First-principles data

rev-vdW-DF2 predicts that the (10-11) surface of SiC2 (P-3m1) (11.9 Å film) (remark: doubtful: it includes the strain energy of another functional's geometry) has a surface formation energy of 2.36 J/m^2.
PBE+D3(BJ) gives ordered In0.75Ga0.25Se (P3m1) a lattice parameter a of 3.963 Å and a cell length c of 16.60 Å.
PBE predicts that the wurtzite GaN (10-10) surface (8.4-Å-thick slab) has a surface formation energy of 1.53 J/m^2.
PBE predicts that an I-on-S substitution (IS) in ordered ZnSe0.5S0.5 (P-4m2) (substituted fraction x = 1/8) has a theoretical largest gap near EF of 1.386 eV and a theoretical energy gap between occupied and unoccupied states of 0.000 eV.
PBE gives LaAlTa2O8 (C2) a theoretical largest gap near EF of 3.457 eV and a theoretical energy gap between occupied and unoccupied states of 3.457 eV.
LDA predicts that a 2D sheet of SiSnTe (P4/nmm) (2L) has an average DOS within approximately ±0.2 eV of the Fermi level of 0.479 states/eV per atom.
PBE+D3(BJ) gives a sheet of InSbSeTe2 (R3m) (2 layers) a directionally averaged hole effective mass (harmonic mean) of 0.288 m0.
PBEsol gives Ta2N (P-3m1) an average DOS within approximately ±0.2 eV of the Fermi level of 0.387 states/eV per atom and an average vF of 6.509 10⁵ m/s.
LDA predicts that ordered Hf0.5Zr0.5Cl4 (P2) has a me* of 2.57 m0.
PBE+D3 predicts that a sheet of BiSbTe3 (R3m) (1 layer) has an ionisation energy of 5.08 eV.
MACE-MPA-0 (machine-learned potential) predicts that a P-on-S substitution (PS) (site 3 of 4) in GeS4Sb2 (R3m) (substituted fraction x = 1/16) (remark: doubtful: it includes the strain energy of another functional's geometry) has a substitution energy of 1.00 eV.
r2SCAN+SOC predicts that the (11-20) surface of InGa2ScN4 (P3m1) (6.7 Å film) (remark: doubtful: it includes the strain energy of another functional's geometry) has a surface formation energy of 1.46 J/m^2.